Simulation summary

cleavage of free C3F8⁺ into C2F5 and CF3 with the charge remaining on C2F5, parent molecule: octafluoropropane
functional: ωB97M-V//ωB97X-D3(BJ)
remark: not checked against measurements
dissociation energy at 0 K: 0.96 eV

a Si dangling bond (backed by two Si and one O) near the interface of Al2O3 on Si(001), 0.6 Å into the Si from interface 2, the lower (001) face of Si against Al2O3, Fermi level at the VBM of Si, against H2 molecules
functional: HSE06
remark: one site in one model; not checked against measurements
defect formation energy from the H-passivated site, charge state +1: 0.92 eV
defect formation energy from the H-passivated site, charge state 0: 1.22 eV
defect formation energy from the H-passivated site, charge state -1: 1.73 eV

interstitial O in amorphous In-Ga-Zn oxide (In:Ga:Zn = 2:3:1), at a site where it rests at charge 0 as a peroxide ion, with O bonded to Ga at 1.94 Å, In at 2.12 Å, and O bonded to Ga at 2.00 Å, In at 2.61 Å, Fermi level at the conduction band minimum, against ½O2
functional: DD-PBE0
remark: a learned potential made the glass; not checked against measurements, and a related check on crystals missed; one site in one model
energy required to form the defect in charge state 0: 1.17 eV

the gas-phase ion-pair formation e⁻ + 4-MeOC6H4NH2 → C6H6N⁺ (SMILES Nc1cc[c]cc1) + OCH3⁻ + e⁻, parent molecule: 4-methoxyaniline
functional: PBE0-D3(BJ)//ωB97X-D3(BJ)
remark: not checked against measurements
E_th (thermochemical, 0 K): 10.27 eV

amorphous HfO2 with 6.7 OH groups/nm², C atom (bonded to 3 H and C) of intact adsorbed butanal, at a coverage of 0.84/nm²
functional: r²SCAN on r²SCAN+rVV10 geometries
remark: one small patch, and a learned potential made the glass; a bond of the surface opens
initial-state Bader charge of C (no core hole): -0.01 e
Bader charge of C with the core hole (hole charge included): -1.11 e
gain in QTAIM electron population of the adsorbate due to the core hole (exaggerates the charge transfer): 0.10

CaF2 [#225], decohesion between adjacent (311) planes, fluorite structure, corrugated cleavage with faces interlocking by 0.82 Å, both F-terminated
functional: PBEsol on rescaled r²SCAN geometries
remark: not checked against measurements
ideal work of separation to form two surfaces relaxed with (1×1) periodicity: 1.44 J/m2

gaseous W(CO)2(NH3), name: amminedicarbonyltungsten
functional: B2GP-PLYP-D3(BJ)//ωB97X-D3(BJ)
remark: not checked against measurements
ionisation energy (vertical): 6.81 eV
IE_ad: 6.59 eV
vertical EA: 0.79 eV
adiabatic electron affinity E_ea: 0.98 eV
anion vertical detachment energy: 1.08 eV

tetragonal (P42/nmc) ZrO2 with Mg on 3.12% of the cation sites and compensating vacancies on 1.56% of the O sites, clamped to the polar phase's (111) plane at +1% biaxial strain, in its own lowest orientation, one quasi-random Zr31MgO63 cell
functional: r2SCAN
remark: the same calculation in r2SCAN+rVV10 missed its lab check
ΔE relative to the polar Pca2_1 film: 17.5 meV per formula unit

isolated neutral Cl–Rh diatomic system, lowest electronic state found, unrestricted calculation
functional: scalar-relativistic r²SCAN
⟨S²⟩ value at R = 1.2 Å: 2.01
⟨S²⟩ value at R = 1.3 Å: 2.01
⟨S²⟩ value at R = 1.4 Å: 2.01
⟨S²⟩ value at R = 1.5 Å: 2.01
⟨S²⟩ value at R = 1.6 Å: 2.01
⟨S²⟩ value at R = 1.8 Å: 2.01

Si(100)-(2×1), with one H on each dimer atom, etch step (*O)(*Si)(*SiH)SiH + HCl(g) → (*Si)(*SiH)SiHCl + *OH (HCl breaking the Si-O back bond; O inserted in one of its back bonds), 1.18 nm² cell
functional: HSE06-D3(BJ)//r²SCAN+rVV10 with a CCSD(T) cluster correction
remark: not checked against measurements
adsorption energy E_ads before reaction (negative = exothermic): -0.29 eV
E(product) − E(separated reactants): 0.64 eV

Ni atom at an interstitial site inside a suspended 2H-MoTe2 monolayer
functional: dielectric-dependent range-separated hybrid r²SCAN
remark: such values missed their lab check
E(1+/0) - E_VBM: 0.21 eV
E_CBM - E(1+/0): 1.69 eV
(+1/0) transition level referenced to vacuum: -5.19 eV
E(0/1-) - E_VBM: 1.62 eV
E_CBM - E(0/1-): 0.28 eV
(0/-1) transition level referenced to vacuum: -3.78 eV

4H-SiC, (O(C) + Va(Si)) complex, hk configuration, C(h) and Si(k) sites, total magnetic moment 2 μ_B for q = 0 and 1 μ_B for q = -1
functional: DD-r²SCAN
remark: such values missed their lab check
Franck–Condon shift d_FC in charge state 0, from the geometry of charge state -1: 0.35 eV
Huang–Rhys factor on the q = 0 potential energy surface, starting from the q = -1 structure: 4.8
effective phonon frequency ħΩ for charge state 0 in the 0/-1 configuration coordinate diagram: 63 meV
Franck–Condon shift d_FC in charge state -1, from the geometry of charge state 0: 0.35 eV
Huang–Rhys factor on the q = -1 potential energy surface, starting from the q = 0 structure: 4.6
effective phonon frequency ħΩ for charge state -1 in the 0/-1 configuration coordinate diagram: 68 meV

clean Si(001)-(2×1) surface, reaction SiH4(g) → SiH3* + H* (dissociative adsorption) at the two atoms of one dimer (bare Ge and bare Ge), surface cell area 2.36 nm²
functional: transition-state theory on r²SCAN+rVV10
remark: this method missed its lab check on barriers
common logarithm of the rate constant in s⁻¹ for the adsorbed reactant to cross the barrier at 800 °C: 10.0
common logarithm of the rate constant in s⁻¹ for the adsorbed reactant to cross the barrier at 1000 °C: 10.4

tetragonal (P42/nmc) Hf0.5Zr0.5O2 with Ge on 6.25% of the cation sites, clamped to the polar phase's (001) plane at -3% biaxial strain, in its own lowest orientation, one quasi-random Hf15Zr15Ge2O64 cell
functional: r²SCAN+rVV10
remark: this method missed its lab check; the tetragonal cell is distorted, and is tetragonal only on average
tr(ε^S)/3 (static, relative): 27.6
through-thickness static dielectric constant κ at constant strain, for a film with its fourfold axis along the normal: 18.1
lowest principal static dielectric constant at constant strain: 18.1
intermediate principal low-frequency dielectric constant at constant strain, ionic plus electronic: 30.2
largest principal static dielectric constant at fixed strain: 34.5

the reaction MoI4(g) + 6 SiH3Cl(g) → MoSi2(s) + SiI4(g) + 3 SiCl2(g) + 9 H2(g)
functional: ωB97M-V with measured sublimation enthalpies and rev-vdW-DF2's formation energy of the solid
remark: this method missed its lab check
Δ_rH(298 K): -0.43 eV

reaction Al(CH3)3Cl* + TiCpCl2* → Ti(CH3)CpCl2* + Al(CH3)2Cl* on Al-terminated γ-TiAl(110)
functional: harmonic transition-state theory on RPBE//rev-vdW-DF2
remark: may include the slab's own magnetism; a lower minimum lies just before the saddle; only an estimate, as no saddle converged
log10 of the forward rate constant in s⁻¹ at 200 °C, per site at unit coverages: 2.7
log10 of the forward rate constant in s⁻¹ at 300 °C, per site at unit coverages: 4.8
log10 of the forward rate constant in s⁻¹ at 400 °C, per site at unit coverages: 6.3

rhombohedral GeTe, Ni(i) defect, growth conditions chosen to minimise the dopant's formation energy, Ni chemical potential -0.57 eV referenced to the element
functional: r²SCAN+rVV10 with HSE06 band edges
remark: a lower state may be missing; not checked against measurements
formation energy at the VBM for charge state +2: 1.60 eV
formation energy at the VBM for charge state +1: 1.31 eV
formation energy at the VBM for charge state 0: 1.25 eV
formation energy ΔE_f with the Fermi level at the center of the bandgap: 1.25 eV

AlN [#186], wurtzite phase, under uniaxial tensile stress in the [10-10] direction
functional: RPBE
remark: not checked against measurements
engineering tensile strain at peak stress: 16.9 %

gaseous ZrCl4(thf)⁻, doublet, anion of: tetrachloro(tetrahydrofuran)zirconium
functional: ωB97X-D3(BJ)
zero-point energy E_ZP: 3.373 eV

bimolecular gas-phase exchange CuCl + SiH2I2 → CuI + SiH2ClI
functional: transition-state theory with Eckart tunneling on CCSD(T)//ωB97X-D3(BJ)
remark: not checked against measurements; overstated, as the saddle lies below the reactants; its basis overbinds saddles with such heavy atoms, so the barrier is probably too low
decadic logarithm of the reaction rate constant in cm³ per molecule per second at 100 °C in the high-pressure limit: -9.6
decadic logarithm of the reaction rate constant in cm³ per molecule per second at 200 °C in the high-pressure limit: -9.6
decadic logarithm of the reaction rate constant in cm³ per molecule per second at 300 °C in the high-pressure limit: -9.6
decadic logarithm of the reaction rate constant in cm³ per molecule per second at 400 °C in the high-pressure limit: -9.9

the reaction Si2Cl6* → SiCl2SiCl3* + Cl* on Si-terminated CoSi2(111) precovered with 2.0 Co(Cp) per nm², 1.49 nm² cell
functional: optB88-vdW//rev-vdW-DF2
remark: the same calculation in rev-vdW-DF2 missed its lab check on clean surfaces' barriers; the barrier may be too low, as DFT didn't follow the whole path
E_a from the adsorbed reactant: 0.79 eV
reverse activation barrier from the separately adsorbed products: 2.35 eV
TS energy vs. gas-phase reactant: -0.10 eV

bare W(110), reaction Mo(NMe2)4 → C8H23MoN4* + H* (by C-H scission; Mo(NMe2)4 = tetrakis(dimethylamido)molybdenum) at a full inhibitor layer of (dimethylamino)trimethylsilane (bound by SiMe3(NMe2) → SiC5H14N* + ½ H2; 2.0 per nm²), 1.48 nm² cell
functional: optB88-vdW//r²SCAN+rVV10
remark: not checked against measurements; a product has no bond to the surface, and might desorb
ΔE, separated reactants → adsorbed products: -0.83 eV

L12 Mg3In [#221]
functional: r2SCAN
remark: not checked against measurements
(ħω_p)²: 61.2 eV²

RuF2(OH) → RuF(OH) + F (gas phase)
functional: B2GP-PLYP-D3(BJ)//ωB97X-D3(BJ)
remark: not checked against measurements
bond strength (BDE, 0 K): 3.47 eV